Calculated properties

| Crystal | Functional | Remark | Heat of formation [eV per atom] |
|---|---|---|---|
| cubic potassium chromium trifluoride | WC | doubtful: it includes the strain energy of another functional's geometry | -2.44 |